First-principles data

Crystal	Case	Method	Remark	Result
amorphous InGaZnO4 (cooled at 270 K/ps)	O atom (bonded to 1 In, 1 Ga and 2 Zn; 3.79 Å from the defect) at an O vacancy holding two H (charge 0; as two H on metals; the missing O was bonded to 2 In and 2 Zn; nearest metals Zn at 1.8 Å, Zn at 2.0 Å, In at 2.2 Å, Ga at 3.4 Å and Ga at 3.5 Å)	r2SCAN meta-GGA	such values missed their lab check; a learned potential made the glass; includes a lasting rearrangement of the glass	nuclear quadrupole coupling constant C_Q of ¹⁷O 1.02 MHz; quadrupolar asymmetry 0.47
amorphous InGaZnO_x (In/Ga/Zn molar ratio 5/1/3)	O atom (bonded to 2 In and 2 Zn at 2.00 to 2.21 Å), defect-free, quenched sample 4	LAK on r2SCAN geometries	such values missed their lab check; a learned potential made the glass	nuclear quadrupole coupling constant C_Q of ¹⁷O -2.94 MHz